DFT results

- TiNiCu2 (P21/m): PBEsol cell volume per atom 12.2 Å^3/atom
- HfSSe (C2/m), at 3 GPa: r2SCAN+D3(BJ) cell volume per atom 22.1 Å^3/atom
- Nb2TiO6 (C2/c): MACE-MPA-0 (machine-learned potential) formation energy -2.75 eV atom⁻¹
- Ta2MnPd9 (P4/mmm): PBEsol lowest Γ-point phonon frequency excluding acoustic modes (imaginary reported as negative) 72.92 cm⁻¹
- LaHgPb (P63mc): OFR2 N(E) within ~0.2 eV of E_F 0.573 states/eV per atom
- MgPb2ZnSe4 (I-4): PET-OMat-S (machine-learned potential) (remark: without LO-TO splitting) highest Γ-point phonon frequency 252 cm⁻¹
- Rb2Na2Ag2SbP (Pm): rev-vdW-DF2+U calculated E_gap 0.78 eV
- Sc2VAsO8 (Amm2), +0.75% biaxial strain in the (001) plane: HSE06 distance from O to its farthest first-shell neighbor 1.764 Å, out-of-plane strain ε_⊥ for the (001) orientation -0.752 %